{"compound": "OH-terminated amorphous HfO2 (6.7 OH nm⁻²)", "system": "MoCl5 adsorbed on a full inhibitor layer of butanethiol (bound by BuSH + OH* → C4H9S* + H2O; 3.3 per nm²), 1.19 nm² cell", "method": "optB88-vdW//r²SCAN+rVV10", "remark": "not checked against measurements; includes a rearrangement of the surface; one patch of a glass that a learned potential made", "energy of molecular adsorption, with negative values meaning bound [eV]": -1.67}
{"compound": "gaseous SnMe(NH2)", "system": "name: amido(methyl)tin", "method": "ωB97M-V//ωB97X-D3(BJ)", "remark": "not checked against measurements", "vertical ionisation energy (VIE) [eV]": 8.31, "adiabatic ionisation energy [eV]": 8.01, "vertical electron affinity EA_v [eV]": 0.09, "adiabatic electron affinity [eV]": 0.32, "anion vertical electron detachment energy (VEDE) [eV]": 0.51}
{"compound": "bare C54-TiSi2(001)", "system": "reaction Ru(acac)2(CO)2 → Ru(acac)2(CO)* + CO* (with further changes of bonds; Ru(acac)2(CO)2 = bis(acetylacetonato)dicarbonylruthenium), 1.57 nm² cell, gas at 10 Pa", "method": "transition-state theory on optB88-vdW//r²SCAN+rVV10", "remark": "r2SCAN+rVV10 missed its lab check on sticking probabilities; a lower path may exist; a lower, reacted state exists; includes a rearrangement of the surface; other bonds change too; the adsorbed molecule has a nearly broken bond; the product can fall back, so it assumes a further step that takes 1 s; the slab has a lower form; with estimated vibrations", "log10 of the site-normalized net reaction rate in s⁻¹ at 150 °C, with competing channels neglected": -14.5, "log10 of the site-normalized net reaction rate in s⁻¹ at 250 °C, with competing channels neglected": -11.5, "log10 of the site-normalized net reaction rate in s⁻¹ at 350 °C, with competing channels neglected": -9.6, "log10 of the site-normalized net reaction rate in s⁻¹ at 450 °C, with competing channels neglected": -8.2}
{"compound": "Si", "system": "complex of the lithium interstitial and a zinc substitutional, charge -1", "method": "DFT-r2SCAN", "remark": "such values missed their lab check; one k-point can split like atoms by about 0.3 eV; the frozen core may make Si's shifts 10 to 20% too large", "Si 2p initial-state CLS (binding-energy scale, perfect-crystal reference) of one atom at a distance of 4.7 Å from the defect centre [eV]": -0.42, "initial-state E_B(defective) − E_B(pristine) for Si 2p, averaged over 2 atoms 4.8 Å from the defect center [eV]": -0.42}
{"compound": "gas-phase reaction ZnBr2 + HF → ZnFBr + HBr", "method": "r²SCAN-D4//PBE0-D3(BJ)", "remark": "not checked against measurements; the saddle lies below the separated products; the barrier from the reactants' complex may be much higher", "enthalpy of activation at 298 K (one step, relative to separated reactants) [kJ mol⁻¹]": 34.9}
{"compound": "Cu(111) with a single adatom", "system": "added Cu atom (originally bonded to 3 Cu) carrying 1 Br, 1.37 nm² cell", "method": "r²SCAN+rVV10", "net Bader charge on the Cu atom [e]": 0.23, "outward relaxation of the Cu atom [Å]": -0.02, "bond length from the Cu atom to its nearest bonded surface atom [Å]": 2.36, "no. of Cu-surface bonds left": 3}
{"compound": "amorphous InGaZnO4 of low density (5.24 g/cm³)", "system": "In atom (neighbours O at 2.06, 2.08, 2.09, 2.15 and 2.16 Å; nearest metal Ga at 2.93 Å; 4.96 Å from the defect) at an O vacancy holding one H (charge 0; as H on metal; the missing O was bonded to 1 In, 1 Ga and 1 Zn; nearest metals Ga at 1.9 Å, Zn at 2.3 Å, In at 2.3 Å, Zn at 2.7 Å and In at 3.2 Å)", "method": "DFT-r2SCAN", "remark": "not checked against measurements; a learned potential made the glass; it may ionize in a larger cell; this method's Ga and In couplings were 30 to 70% too small in two measured radicals; the isotropic part lacks core polarization; this form is never the stable one in HSE06", "a_iso(¹¹⁵In) [MHz]": 56.7, "¹¹⁵In HFCC (smallest-magnitude principal component) [MHz]": 56.5, "middle eigenvalue of the In-115 hyperfine matrix (ordered by magnitude) [MHz]": 56.7, "¹¹⁵In hyperfine coupling tensor principal component (largest in magnitude) [MHz]": 57.0}
{"compound": "amorphous SiO2 of low density", "system": "reaction Si-O + HF → Si-F + H-O of one molecule with one Si-O bond, at one 1.61 Å bond picked as typical, with the attacked Si bonded to 4 O, and the leaving O to 2 Si at an angle of 146° to the bond", "method": "r²SCAN+rVV10", "remark": "the glass is a bond-switching model", "ΔZPE of the pre-reaction complex (vs. free molecule + bare glass) [eV]": 0.07}
{"compound": "H3O⁺-mediated Si–N hydrolysis in the SiN_x cluster model Si(NH2)3-NHSiF3 in aqueous acid", "system": "3 further explicit waters, etchant at 1 mol/L, associative path", "method": "PBE0-D3(BJ)/SMD//B3LYP-D4", "remark": "this method missed its lab check", "G(TS4) − G(separated reactants) at 25 °C (TS4 involving 3 H transfers) [kJ mol⁻¹]": -28.3, "ΔG(INT4) vs. separated reactants (adduct, 25 °C) [kJ mol⁻¹]": -103.0, "Gibbs energy of the fifth transition state relative to the separated reactants (Si-N breaks and H transfer, 25 °C) [kJ/mol]": 2.3, "Gibbs free energy of the product complex relative to the separated reactants at 25 °C [kJ mol⁻¹]": -100.4}
{"compound": "gaseous W(NH2)2", "system": "name: diamidotungsten", "method": "PBE0-D3(BJ)//ωB97X-D3(BJ)", "remark": "the singlet is spin-contaminated, so the true gap may differ much; a ground state's spin is unsure", "spin-splitting energy E_singlet − E_quintet (no ZPE) [eV]": 0.55}
{"compound": "beta-SiC", "system": "complex of a carbon vacancy defect and nitrogen at the carbon position, in its lowest form at each charge", "method": "DFT-HSE06", "remark": "not checked against measurements", "trace of the relaxation volume tensor for q = -1, E_F at the VBM [Å3]": -1.8, "relaxation volume (charge state -1, electron reservoir at the CBM) [Å3]": -1.4, "minimum dE_f/dε over defect orientations for biaxial tensile strain in the (001) plane, q = -1, E_F at the VBM [meV/%]": -29, "maximum dE_f/dε over defect orientations for biaxial tensile strain in the (001) plane, q = -1, E_F at the VBM [meV/%]": 67, "strain derivative of the defect formation energy for uniaxial stress along [110] (tensile strain positive), charge state -1, E_F at the VBM, minimum over defect orientations [meV/%]": -102, "max ∂E_form/∂ε for [110] uniaxial stress, tension positive, maximum taken over orientations, charge state q = -1, ε_F = VBM [meV/%]": 173}
{"compound": "CoSi2", "system": "B step edge (close-packed, triangular microfacet) on the (111) face, fluorite structure, unreconstructed, terrace ending in a whole Si-Co-Si layer, one layer high, from the vicinal (221) surface with terraces 10.8 Å wide, second lowest-energy edge termination in PBEsol at midway chemical potentials, whose least coordinated atom is Si with 4 neighbours, with 1 more Si atom per period than the crystal and its terraces would have", "method": "RPBE on rescaled PBEsol geometries", "remark": "rough, as it depends on the slab's thickness; such dipoles came out smaller than the few measured ones", "electric dipole moment of one repeat length of step (positive for work function change ΔΦ < 0) [D]": -0.007}
{"compound": "amorphous Si3N4 surface with 4.3 NH2 nm⁻² and 4.3 NH nm⁻²", "system": "reaction [C2H3O2]* + Hf(OtBu)4 → OtBu* + [C2H3O2]Hf(OtBu)3 (Hf(OtBu)4 = tetrakis(tert-butoxo)hafnium) at a full inhibitor layer of acetic acid (bound by AcOH + NH2* → C2H3O2* + NH3; 4.3 per nm²), 1.16 nm² cell", "method": "rev-vdW-DF2//r²SCAN+rVV10", "remark": "not checked against measurements; its edge-sharing tetrahedra may be unusually reactive; one patch of a glass that a learned potential made; the slab has a lower form", "energy change of reaction from isolated reactants to adsorbed products [eV]": -0.50, "ΔE_r for non-interacting reactants going to non-interacting products [eV]": 0.03}
{"compound": "bare monoclinic WO3(001)", "system": "etch step CH3F(g) → CH3 (on 1 O) + F (on 1 W) (CH3F breaking its C-F bond), 1.08 nm² cell", "method": "transition-state theory on r²SCAN+rVV10", "remark": "not checked against measurements", "log10 r (r in s⁻¹ per free site) from the gas phase at 1 Torr, 250 °C": -8.4, "log10 r (r in s⁻¹ per free site) from the gas phase at 1 Torr, 600 °C": -4.5, "log10(k/s⁻¹) from the adsorbed state at 25 °C": -17.0, "log10(k/s⁻¹) from the adsorbed state at 250 °C": -4.7, "log10(k/s⁻¹) from the adsorbed state at 600 °C": 1.8}
{"compound": "CHCCHCCCHCHO adsorbed on Ru(10-11)", "method": "detailed balance with unit sticking on optB88-vdW//rev-vdW-DF2", "remark": "the same calculation in rev-vdW-DF2 missed its lab check on binding energies", "log10 of the thermal desorption rate constant k_des in s⁻¹ at 200 °C": -55.0, "log10 of the thermal desorption rate constant k_des in s⁻¹ at 300 °C": -41.6, "log10 of the thermal desorption rate constant k_des in s⁻¹ at 400 °C": -32.3}
{"compound": "removal of CO from gaseous FeBr2(CO)2 to leave FeBr2(CO)", "method": "r²SCAN-D4//ωB97X-D3(BJ)", "remark": "not checked against measurements", "bond cleavage energy at 0 K [eV]": 0.83}